First-principles data

LaNiRhSbSn (100) surface [P4/nmm], 6.6 Å slab by hybrid DFT (HSE06) (remark: doubtful) → density of states within about 0.2 eV of the Fermi level 0.439 states/eV per atom
MoS$_3$SeTa [Cm], 2D sheet, 2 layers thick by r²SCAN+D3(BJ) → density of states within about 0.2 eV of the Fermi level 0.476 states/eV per atom
AgFe$_2$Pd$_6$, thin (001)-oriented layer, approximately 8 Å thick, indexed in the unit cell of the ordered structure by PBEsol+SOC → density of states within about 0.2 eV of the Fermi level 0.743 states/eV per atom, largest spin moment on one atom 3.349 μB, largest orbital moment on one atom, in size 0.080 μB
epsilon1-tricopper germanide (001) surface, 9.0 Å slab by vdW-DF3-opt1 → density of states within about 0.2 eV of the Fermi level 0.321 states/eV per atom
AgLaYZn (110) surface [P4mm], 5.1 Å slab by r²SCAN+SOC → density of states within about 0.2 eV of the Fermi level 1.227 states/eV per atom
GaIn$_2$NSb$_2$ [P3m1] by vdW-DF-cx → density of states within about 0.2 eV of the Fermi level 0.220 states/eV per atom
In$_5$Pt (100) surface [I4/mcm], 3.5 Å slab by DFT (PBEsol) → density of states within about 0.2 eV of the Fermi level 0.561 states/eV per atom
Ir2CoAl4 [R-3m], (0001) surface, 6.6 Å film by r²SCAN+rVV10 → density of states within about 0.2 eV of the Fermi level 0.528 states/eV per atom